{"formula": "Zn₇HfPO₄N₅", "sg": "Cc", "xc": "r²SCAN", "magnetic moment [μB per atom]": 0.0}
{"formula": "Sc5Se6S2", "sg": "Immm", "xc": "r2SCAN+rVV10", "magnetic moment [μB per atom]": 0.0}
{"formula": "Ba3ScHfZrO8F", "sg": "Imma", "xc": "HSE", "magnetic moment [μB per atom]": 0.0}
{"formula": "Bi₂Mg₁₅Cd₈Se₂₃", "sg": "P1", "xc": "HSEsol", "magnetic moment [μB per atom]": 0.0}
{"formula": "RbFeSe₂", "sg": "C2/c", "xc": "r2SCAN+rVV10", "magnetic moment [μB per atom]": 0.0}
{"formula": "NiAl₂Te₄", "sg": "R3̄m", "xc": "r2SCAN+rVV10", "magnetic moment [μB per atom]": 0.0}
{"formula": "Dy₅Cr(BO₃)₆", "sg": "P3̄", "xc": "r²SCAN", "remark": "4f moments left out; the magnetic order is undecided", "magnetic moment [μB per atom]": 0.1}
{"formula": "Ga₃Al₂O₆(AsO₄)", "sg": "R3̄", "xc": "r²SCAN", "magnetic moment [μB per atom]": 0.0}
{"formula": "Ba₃Al₃TaSi₂O₁₄", "sg": "P321", "xc": "HSE", "magnetic moment [μB per atom]": 0.0}
{"formula": "BaCaYRu₄Si₄", "sg": "Cmmm", "xc": "r²SCAN", "magnetic moment [μB per atom]": 0.0}
{"formula": "ScZnPO", "sg": "R3̄m", "xc": "r²SCAN", "magnetic moment [μB per atom]": 0.0}
{"formula": "beta-TeO₂", "sg": "Pbca", "xc": "HSE06+D3", "magnetic moment [μB per atom]": 0.0}
{"formula": "Zr₇VNi₈As₈", "sg": "Pm", "xc": "r²SCAN", "magnetic moment [μB per atom]": 0.0}
{"formula": "BaCu₂O₄", "sg": "P2/m", "xc": "r²SCAN", "magnetic moment [μB per atom]": 0.0}
{"formula": "TlScS2", "sg": "R-3m", "xc": "r2SCAN+rVV10", "magnetic moment [μB per atom]": 0.0}
{"formula": "ThAs₃N", "sg": "P2₁/m", "xc": "r2SCAN+rVV10", "magnetic moment [μB per atom]": 0.0}
{"formula": "CaPd2Ga", "sg": "Fm-3m", "xc": "r²SCAN", "magnetic moment [μB per atom]": 0.0}
{"formula": "YbPtCu4", "sg": "F-43m", "xc": "r²SCAN", "magnetic moment [μB per atom]": 0.0}
{"formula": "ordered Ga₀.₅Al₀.₅N", "sg": "Pna2₁", "xc": "HSE", "magnetic moment [μB per atom]": 0.0}
{"formula": "NaMgAl₁₃Te₂₀", "sg": "P1", "xc": "r2SCAN+rVV10", "magnetic moment [μB per atom]": 0.0}
{"formula": "Y₆In₃O₂", "sg": "I4/mmm", "xc": "r²SCAN", "magnetic moment [μB per atom]": 0.0}
{"formula": "Ti₃Al₂Si₄", "sg": "Amm2", "xc": "r²SCAN", "magnetic moment [μB per atom]": 0.0}
{"formula": "BaSr₂Ti₂O₇", "sg": "I4/mmm", "xc": "HSE", "magnetic moment [μB per atom]": 0.0}
{"formula": "Bi₂Se₂S", "sg": "R3̄m", "xc": "rev-vdW-DF2", "magnetic moment [μB per atom]": 0.0}